Computed values

According to r²SCAN, HfTaSi (I4/mmm, tetragonal) has a formation energy of -0.70 eV/atom.